With r²SCAN, we obtain for Al<sub>10</sub>Ru<sub>2</sub>Th [Cmcm, orthorhombic] a bulk modulus of 128 GPa.
Calculations on Fe<sub>2</sub>Se<sub>2</sub>Tl [Cmcm, orthorhombic] with r²SCAN yield a shear modulus of 19 GPa and an elastic modulus (E) of 51 GPa.
With r2SCAN+rVV10, harmonic, we obtain for Sn<sub>3</sub>Te<sub>3</sub>Y<sub>10</sub> [P-62m, hexagonal] a single-axis r.m.s. atomic displacement √⟨u²⟩ of Sn at T = 298 K (r2SCAN with van der Waals correction) of 0.0823 Å.
With HSE06, on the structure from r2SCAN, we obtain for π-BGdO<sub>3</sub> [C2/c, monoclinic] an optical dielectric constant ε<sub>∞</sub> calculated with HSE06 of 3.32.